H3KSn (Pm-3m); PET-OMat-S (machine-learned potential); heat of formation: 0.09 eV/atom
N2VZr (P-6m2); revPBE (remark: doubtful: it includes the strain energy of another functional's geometry); heat of formation: -1.28 eV/atom
InN2Sc (R-3m); PBE; heat of formation: -0.97 eV/atom
InSi (I-4m2); r2SCAN (remark: doubtful: it includes the strain energy of another functional's geometry); heat of formation: 0.45 eV/atom